Computed values

With r²SCAN, we obtain for a Zn atom (bonded to 4 O at 1.88 to 2.36 Å) in a-InGaZnO₄ (cooling rate 3 K/ps) (melt-quench model no. 3, without defects) (remark: such values missed their lab check; a learned potential made the glass) a ⁶⁷Zn NMR quadrupolar coupling parameter C_Q of 39.2 MHz and an EFG asymmetry parameter η of 0.81.

Calculations on a Zn atom (bonded to 4 O; to 5 O without the defect; 2.27 Å from the defect) at an O vacancy (charge 0; the missing O was bonded to 2 In, 1 Ga and 1 Zn; nearest metals Ga at 1.6 Å, In at 1.8 Å, Zn at 2.3 Å, In at 2.7 Å and In at 3.5 Å) in amorphous In-Ga-Zn oxide (In:Ga:Zn = 5:1:6) with LAK on r2SCAN geometries (remark: such values missed their lab check; a learned potential made the glass) yield a ⁶⁷Zn NMR quadrupolar coupling parameter C_Q of 42.7 MHz.

With HSE06 on r2SCAN geometries, we obtain for a Zn atom (bonded to 5 O; to 4 O without the defect; 3.13 Å from the defect) at interstitial H (charge -1; as H on metal; nearest metals Zn at 1.7 Å, Ga at 1.7 Å, Zn at 3.1 Å, Ga at 3.2 Å and Zn at 3.2 Å) in non-crystalline Ga-Zn oxide of metal composition Ga:Zn = 5:1 (remark: such values missed their lab check; a learned potential made the glass; usually not the lowest form at this charge; includes a lasting rearrangement of the glass) a ⁶⁷Zn NMR quadrupolar coupling parameter C_Q of 24.0 MHz.

Calculations on a Zn atom (bonded to 4 O; 2.73 Å from the defect) at interstitial H (charge +1; as a hydroxyl; nearest metals Ga at 2.4 Å, In at 2.6 Å, In at 2.6 Å, Zn at 2.7 Å and Zn at 2.9 Å) in a-InGaZnO (In:Ga:Zn = 1:3:6) with r²SCAN (remark: such values missed their lab check; a learned potential made the glass) yield a ⁶⁷Zn NMR quadrupolar coupling parameter C_Q of -19.0 MHz and an EFG asymmetry parameter η of 0.80.

With LAK on r2SCAN geometries, we obtain for a Zn atom (bonded to 4 O at 1.92 to 2.06 Å) in a-InGaZnO (In:Ga:Zn = 2:1:1) (melt-quench model no. 6, without defects) (remark: such values missed their lab check; a learned potential made the glass) a ⁶⁷Zn NMR quadrupolar coupling parameter C_Q of 13.7 MHz.

Calculations on a Zn atom (neighbours O at 1.96, 1.97 and 1.98 Å; H at 1.69 Å; nearest metal Ga at 3.27 Å; 1.69 Å from the defect) at interstitial H (charge -1; as H on metal; nearest metals Zn at 1.7 Å, Zn at 2.1 Å, Ga at 2.5 Å, In at 3.2 Å and Zn at 3.4 Å) in a-InGaZnO (In:Ga:Zn = 1:3:2) with LAK on r2SCAN geometries (remark: such values missed their lab check; a learned potential made the glass; usually not the lowest form at this charge) yield a ⁶⁷Zn NMR quadrupolar coupling parameter C_Q of 6.3 MHz and an EFG asymmetry parameter η of 0.72.

With r²SCAN, we obtain for a Zn atom (neighbours O at 1.86, 1.91 and 1.97 Å; nearest metal Zn at 2.72 Å; 2.33 Å from the defect) at an O vacancy (charge +2; the missing O was bonded to 1 In, 1 Ga and 2 Zn; nearest metals Zn at 2.0 Å, Zn at 2.3 Å, In at 2.6 Å, Ga at 2.6 Å and In at 3.3 Å) in a-InGaZnO (In:Ga:Zn = 3:1:2) (remark: such values missed their lab check; a learned potential made the glass) a ⁶⁷Zn NMR quadrupolar coupling parameter C_Q of 49.5 MHz and an EFG asymmetry parameter η of 0.54.

Calculations on a Zn atom (bonded to 4 O; 2.85 Å from the defect) at an O vacancy holding one H (charge +1; as H on metal; the missing O was bonded to 1 Ga and 2 Zn; nearest metals Ga at 1.7 Å, Zn at 1.9 Å, Zn at 2.9 Å, Ga at 3.4 Å and Zn at 3.4 Å) in a-InGaZnO (In:Ga:Zn = 1:1:4) with LAK on r2SCAN geometries (remark: such values missed their lab check; a learned potential made the glass; the sign means little, as η is near 1) yield a ⁶⁷Zn NMR quadrupolar coupling parameter C_Q of 38.6 MHz.

With LAK on r2SCAN geometries, we obtain for a Zn atom (bonded to 4 O; 3.62 Å from the defect) at an O vacancy (charge 0; the missing O was bonded to 2 Ga and 1 Zn; nearest metals Ga at 1.4 Å, Ga at 1.6 Å, Zn at 1.7 Å, Zn at 3.3 Å and Zn at 3.4 Å) in non-crystalline Ga-Zn oxide of metal composition Ga:Zn = 1:5 (remark: such values missed their lab check; a learned potential made the glass) a ⁶⁷Zn NMR quadrupolar coupling parameter C_Q of 23.3 MHz.

Calculations on a Zn atom (bonded to 4 O; 2.79 Å from the defect) at interstitial H (charge -1; as a hydroxyl; nearest metals Zn at 2.4 Å, Zn at 2.5 Å, Zn at 2.6 Å, Zn at 2.8 Å and Ga at 2.8 Å) in non-crystalline Ga-Zn oxide of metal composition Ga:Zn = 2:1 with r²SCAN (remark: such values missed their lab check; a learned potential made the glass; metals trap two of the electrons, and in HSE06 such forms are almost never as stable as charge +1; includes a lasting rearrangement of the glass) yield a ⁶⁷Zn NMR quadrupolar coupling parameter C_Q of 11.7 MHz and an EFG asymmetry parameter η of 0.79.

With LAK on r2SCAN geometries, we obtain for a Zn atom (with a share of the trapped electrons; neighbours O at 1.90 and 2.08 Å; nearest metal Zn at 2.73 Å; 2.59 Å from the defect) at an O vacancy holding one H (charge -1; as H on metal; the missing O was bonded to 4 Zn; nearest metals Zn at 1.8 Å, Zn at 1.9 Å, Zn at 2.4 Å, Zn at 2.6 Å and Zn at 3.2 Å) in non-crystalline In-Zn oxide of metal composition In:Zn = 1:5 (remark: such values missed their lab check; a learned potential made the glass; it may ionize in a larger cell; metals trap two of the electrons, and in HSE06 such forms are almost never as stable as charge +1; the sign means little, as η is near 1) a ⁶⁷Zn NMR quadrupolar coupling parameter C_Q of 37.2 MHz and an EFG asymmetry parameter η of 0.87.

Calculations on a Zn atom (bonded to 4 O; 2.41 Å from the defect) at an O vacancy holding one H (charge -1; as H on metal; the missing O was bonded to 2 In and 2 Zn; nearest metals Zn at 2.0 Å, In at 2.1 Å, In at 2.3 Å, Zn at 2.4 Å and Ga at 2.7 Å) in a-InGaZnO (In:Ga:Zn = 2:1:2) with HSE06 on r2SCAN geometries (remark: such values missed their lab check; a learned potential made the glass; it may ionize in a larger cell; metals trap two of the electrons, and in HSE06 such forms are almost never as stable as charge +1) yield a ⁶⁷Zn NMR quadrupolar coupling parameter C_Q of 21.2 MHz.

With LAK on r2SCAN geometries, we obtain for a Zn atom (bonded to 4 O; 3.91 Å from the defect) at an O vacancy (charge 0; the missing O was bonded to 1 Ga and 3 Zn; nearest metals Ga at 1.6 Å, Zn at 1.8 Å, Zn at 2.5 Å, Zn at 2.7 Å and Ga at 3.6 Å) in non-crystalline Ga-Zn oxide of metal composition Ga:Zn = 1:1 (remark: such values missed their lab check; a learned potential made the glass) a ⁶⁷Zn NMR quadrupolar coupling parameter C_Q of -22.0 MHz.

Calculations on a Zn atom (bonded to 4 O; 2.44 Å from the defect) at an O vacancy holding two H (charge +2; as one H on metal and a hydroxyl; the missing O was bonded to 3 In and 1 Zn; nearest metals Zn at 1.9 Å, In at 2.1 Å, In at 2.2 Å, In at 2.4 Å and In at 3.6 Å) in a-InGaZnO (In:Ga:Zn = 4:1:1) with LAK on r2SCAN geometries (remark: such values missed their lab check; a learned potential made the glass) yield a ⁶⁷Zn NMR quadrupolar coupling parameter C_Q of -18.5 MHz.

With HSE06 on r2SCAN geometries, we obtain for a Zn atom (bonded to 4 O; 3.50 Å from the defect) at interstitial H (charge -1; as H on metal; nearest metals Zn at 1.7 Å, In at 2.0 Å, Zn at 3.0 Å, In at 3.0 Å and Zn at 3.5 Å) in a-InGaZnO (In:Ga:Zn = 2:1:3) (remark: such values missed their lab check; a learned potential made the glass; usually not the lowest form at this charge) a ⁶⁷Zn NMR quadrupolar coupling parameter C_Q of -26.6 MHz.

Calculations on a Zn atom (bonded to 4 O; 3.78 Å from the defect) at an O vacancy (charge 0; the missing O was bonded to 2 In and 2 Zn; nearest metals Zn at 1.7 Å, In at 1.8 Å, In at 2.1 Å, Zn at 2.9 Å and Zn at 3.5 Å) in non-crystalline In-Zn oxide of metal composition In:Zn = 1:2 with LAK on r2SCAN geometries (remark: such values missed their lab check; a learned potential made the glass; it may ionize in a larger cell) yield a ⁶⁷Zn NMR quadrupolar coupling parameter C_Q of 19.5 MHz.